Calculations on C on N's site next to a vacancy of N in wurtzite AlN (space group P63mc) (charge +3, spin 1/2, about Cs symmetry, nucleus: C with 4 Al at 1.89 to 2.08 Å, part of the defect and with the most spin) with PBEsol on HSE06 geometries yield an isotropic HFCC for ¹³C of 27.0 MHz, a dipolar ¹³C hyperfine coupling constant T (A∥ = a$_{iso}$ + 2T) of 46.5 MHz and a Voronoi spin population of the atom of 0.545 electrons.
Calculations on B on C's site in 3C-SiC (space group F-43m) (3C polytype, charge +1, spin 1, about C3v symmetry, nucleus: C with 4 Si at 1.88 to 1.89 Å, 6.16 Å from the atom with the most spin, mean of 6 alike) with DD-PBE0 on HSE06 geometries (remark: the ground state is unsure) yield an isotropic HFCC for ¹³C of 1.29 MHz, a dipolar ¹³C hyperfine coupling constant T (A∥ = a$_{iso}$ + 2T) of 1.12 MHz and a Voronoi spin population of the atom of 0.019 electrons.
With r2SCAN on HSE06 geometries, we obtain for C on Si's site next to Zn on Si's site in diamond cubic Si (space group Fd-3m) (charge 0, spin 1, about C3v symmetry, nucleus: C with 3 Si at 1.95 Å and 1 Zn at 2.08 Å, part of the defect, 4.04 Å from the atom with the most spin) (remark: in a test radical the isotropic part was over 25% off the all-electron value) an isotropic HFCC for ¹³C of -0.89 MHz and a dipolar ¹³C hyperfine coupling constant T (A∥ = a$_{iso}$ + 2T) of -0.79 MHz.
Calculations on Mg at a substitutional site in cubic diamond (C) (charge 0, spin 1, about C3v symmetry, nucleus: C with 4 C at 1.54 to 1.56 Å, 2.53 Å from the atom with the most spin, mean of 3 alike) with PBEsol on HSE06 geometries (remark: not a gapped ground state in this method) yield an isotropic HFCC for ¹³C of 2.72 MHz, a dipolar ¹³C hyperfine coupling constant T (A∥ = a$_{iso}$ + 2T) of -0.50 MHz and a Voronoi spin population of the atom of 0.010 electrons.
Calculations on O-site C in wurtzite ZnO (charge 0, spin 1, about C1 symmetry, nucleus: C with 4 Zn at 2.01 to 2.05 Å, part of the defect and with the most spin) with r2SCAN on HSE06 geometries (remark: in a test radical the isotropic part was over 25% off the all-electron value) yield an isotropic HFCC for ¹³C of 90.0 MHz and a dipolar ¹³C hyperfine coupling constant T (A∥ = a$_{iso}$ + 2T) of -28.1 MHz.
Calculations on a complex of Si-site C and O-site C in quartz (SiO$_{2}$) (space group P3$_{2}$21) (charge +1, spin 1/2, about C1 symmetry, nucleus: C with 1 O at 1.33 Å, 1 C at 1.45 Å and 1 Si at 1.93 Å, part of the defect and with the most spin) with PBEsol on HSE06 geometries yield an isotropic HFCC for ¹³C of 57.4 MHz, a dipolar ¹³C hyperfine coupling constant T (A∥ = a$_{iso}$ + 2T) of 52.3 MHz and a Voronoi spin population of the atom of 0.521 electrons.
Calculations on C on O's site in HfO2 (space group Pca21) (charge -1, spin 1/2, on the O site with 4 Hf at a mean 2.18 Å, about C1 symmetry, nucleus: C with 4 Hf at 2.13 to 2.21 Å, part of the defect and with the most spin) with r2SCAN on HSE06 geometries (remark: the electron may be partly the host's own; in a test radical the isotropic part was over 25% off the all-electron value) yield an isotropic HFCC for ¹³C of 79.1 MHz and a dipolar ¹³C hyperfine coupling constant T (A∥ = a$_{iso}$ + 2T) of 60.4 MHz.